r2SCAN+rVV10 gives the reaction O(surface) + 2 HF(g) → 2 F(surface) + H2O(g) on initially bare α-Al2O3(1-102), after replacing 1.6 O per nm² by 2 F each (1.22 nm² cell) (remark: not checked against measurements; a rebuilt layer, which a real surface needn't reach) a mean reaction energy between zero coverage and this coverage of -2.22 eV and a mean energy change of the reaction on going from 0.8 nm⁻² to this coverage of -2.24 eV. HSE06 on r2SCAN geometries gives an O atom (neighbours Zn at 1.95 Å (which has 3 O), In at 2.10 Å (5 O), In at 2.28 Å (6 O), In at 2.32 Å (5 O); 2.02 Å from the defect) at an O vacancy holding one H (charge +1; as H on metal; the missing O was bonded to 2 In and 2 Zn; nearest metals Zn at 1.9 Å, Zn at 2.0 Å, In at 2.2 Å, In at 2.4 Å and Ga at 3.3 Å) in amorphous In-Ga-Zn oxide (In:Ga:Zn = 5:1:3) (remark: such values missed their lab check; a learned potential made the glass) a ¹⁷O quadrupole coupling constant (C_Q) of -2.93 MHz and an asymmetry η_Q of the quadrupole coupling tensor of 0.04. DFT (LDA) gives BaZrO3 (perovskite, 8 f.u.) with Y-for-Ba substitution (×2) and Ba vacancy (×1) (energetically lowest arrangement found, zero-stress geometry, Pmm2, pseudocubic a ≤ b ≤ c (a shortest, c longest)) (remark: the same calculation in r2SCAN+rVV10 missed its lab check) an a-axis soft-mode frequency of 242 cm⁻¹, a b-axis soft-mode frequency of 209 cm⁻¹, a soft phonon frequency for polarization along c of 201 cm⁻¹, an a-axis soft-mode contribution normalized to the a-axis ionic dielectric constant of 0.23, a relative contribution of the soft mode to the lattice dielectric constant along b of 0.11 and a relative weight of the soft mode in the phonon part of the permittivity (E ∥ c) of 0.13. ωB97M-V//r2SCAN+rVV10 gives the reaction Ga(HCOO)* + Cl* + HCOOH(g) → Ga(HCOO)2* + HCl(g) at a top Ga atom (originally bonded to 3 N and 2 Cl) on GaN(0001), with three Cl for every four top Ga atoms (1.05 nm² cell) (remark: not checked against measurements; a state may be metastable; the polar slab has an unscreened field) a ΔE_uptake of the ligand of 3.30 eV. binary-encounter-Bethe (BEB) theory on G0W0 levels//ωB97X-D3(BJ) predicts that gaseous GeMe3(OSiH3) (name: trimethyl(siloxy)germane) (remark: this method missed its lab check) has a maximum total electron-impact ionization cross section of 18.8 Å². r2SCAN+rVV10 predicts that one Br atom on free-standing graphene with a single C vacancy whose 3 rim atoms are replaced by N (at the saddle point for passage through the sheet) (remark: bonds of the sheet break open) has a distance from the midplane of the sheet of 0.89 Å, a net atomic charge of Br from Bader analysis of 0.70 e, a Br magnetic moment integrated in the PAW sphere of 0.00 μB, a distance from the guest Br to the nearest C atom in the sheet of 1.83 Å, a distance from the guest Br to the nearest N atom in the sheet of 1.84 Å and a largest atomic shift in the 2D host lattice of 1.22 Å. a mean-field microkinetic model on r2SCAN+rVV10//rev-vdW-DF2 (worse than guessing on published processes) predicts that thermal ALD of NiSi on Ni/Si-terminated NiSi(010) (axes b < a < c) from Ni(iPr-amd)2, then SiH3N(CH3)2 (doses: 10 Pa for 2 s then 100 Pa for 10 s, with 5 s purges, iPr-amd: N,N'-diisopropylacetamidinate) (remark: this model missed its lab check; growth from the precursor alone may be false; the precursor already loosens a ligand as it lands; the model has no sink for the precursor's carbon, so any that stays limits growth; no growth of NiSi, with solid Si3N4 favoured; that may be false, as this functional puts deposition too far uphill) has a net GPC (Ni, 100 °C) of 0.00 atoms/nm² and a net GPC (Si, 100 °C) of 0.00 atoms/nm². DFT-HSE06 predicts that N on O's site next to interstitial H in cubic Y2O3 in Ia-3 (charge +1, spin 1/2, about C1 symmetry, nucleus: Y with 5 O at 2.19 to 2.34 Å, 1 N at 2.40 Å and 1 H at 2.66 Å, 2.4 Å from the atom with the most spin) (remark: this charge is never the stable one; the isotropic part lacks core polarization) has a ⁸⁹Y principal hyperfine coupling constant (smallest in magnitude) of 3.43 MHz, an intermediate-magnitude principal component of A(⁸⁹Y) of 5.80 MHz and a ⁸⁹Y principal hyperfine coupling constant (largest in magnitude) of 6.34 MHz. r2SCAN on PBEsol geometries gives amorphous Ru45Ta30N25 (melt-quenched) (remark: a learned potential made the glass) a DOS at the Fermi level of 0.58 states/(eV atom). DFT-r2SCAN gives brittle cleavage parallel to the (0001) crystallographic plane of rhombohedral GeTe in R3m (polar rhombohedral structure, cut between atomic planes 2.24 Å apart, with Ge outermost on one side and Te on the other) a decohesion stress at 1.05 Å opening without atomic relaxation of 2.48 GPa, a decohesion stress at 1.4 Å opening without atomic relaxation of 2.09 GPa, a decohesion stress at 1.9 Å opening without atomic relaxation of 1.46 GPa, a decohesion stress at 2.6 Å opening without atomic relaxation of 0.66 GPa and a decohesion stress at 3.6 Å opening without atomic relaxation of 0.19 GPa. DFT-r2SCAN gives a Ga atom (bonded to 4 O at 1.83 to 1.88 Å) in a-Ga-Zn-O (cation ratio Ga:Zn = 2:1) (defect-free, melt-quenched sample 6) (remark: such values missed their lab check; a learned potential made the glass) a ⁷¹Ga C_Q of -21.1 MHz and an asymmetry η_Q of the quadrupole coupling tensor of 0.65. DFT-r2SCAN predicts that the Ga vacancy near the interface between Al2O3 and Ga-terminated GaAs(001) (0.1 Å into the GaAs from interface 1, the upper cation-terminated (001) face of GaAs against Al2O3, at a site bonded to 2 As + 3 O, Fermi level at the VBM of GaAs, against α-Ga) (remark: one site in one model; includes a wider rearrangement of the stack; the defect moves or rebonds away from this site; not converged with the cell's size; not checked against measurements) has a formation energy for a defect charge of +1 of 2.96 eV.